Simulation summary

We ran r2SCAN on hexagonal strontium palladium silver phosphide Sr$_2$PdAgP$_2$ [P-6m2, no. 187] and found that its DOS(E$_F$) is 0.20 per eV per atom.

We ran r2SCAN on tetragonal Sr-Rh-Ag-Sn compound Sr$_2$RhAg$_3$Sn$_4$ [P-4m2, no. 115] and found that its DOS(E$_F$) is 0.48 per eV per atom.